- OH⁻-induced Si–Si cleavage of Si(SiH3)F2-SiH3 in water (cluster model for Si), 1 extra explicit H2O, 1 M etchant, associative mechanism: PBE0-D3(BJ)/SMD//B3LYP-D4 (remark: this method missed its lab check; no saddle was found, so a constrained structure stands in for it; in ωB97M-V/SMD it lies below a neighboring minimum, so is no barrier from that side; with so few waters the separated reactants lie too high, so the etchant seems too reactive) ΔG‡(TS1) vs. separated reactants (Si–O formation + H transfer, 25 °C) 29.4 kJ mol⁻¹
- the aqueous cleavage of the Si-O bond of Si(CH3)(OH)2-OSiH3 (a cluster model of a low-k organosilicate) by acid hydrolysis with H3O⁺, 4 further explicit waters, etchant at 1 mol/L, associative path: PBE0-D3(BJ)/SMD//B3LYP-D4 (remark: this method missed its lab check; in ωB97M-V/SMD it lies below a neighboring minimum, so is no barrier from that side; probably too high, as the hydronium must stay beside the bond) Gibbs free energy of the first transition state (Si-O bond formation and 2 H transfers) relative to the separated reactants at 25 °C 77.2 kJ mol⁻¹
- aqueous cleavage of the Si-C bond of Si(OH)3-CH2F (a cluster model of a low-k film, as made or after a plasma) by water, in neat water with 3 additional explicit waters, associative route: DLPNO-CCSD(T)/CBS//B3LYP-D4 plus ωB97M-V/SMD solvation (remark: this method missed its lab check; in ωB97M-V/SMD it lies below a neighboring minimum, so is no barrier from that side) Gibbs free energy of the first transition state (Si-O bond formation and 2 H transfers) relative to the separated reactants at 25 °C 91.2 kJ mol⁻¹
- aqueous Ge-Si scission with HF2⁻ as the etching species (Ge(SiH3)(OH)F-SiH3 cluster for SiGe), 3 extra explicit H2O, [etchant] = 1 M, associative pathway: LC-ωPBE-D3(BJ)/SMD//B3LYP-D4 (remark: this method missed its lab check; no saddle was found, so a constrained structure stands in for it) Gibbs free energy of the first transition state (Ge-F bond formation and 2 H transfers) relative to the separated reactants at 25 °C 38.2 kJ mol⁻¹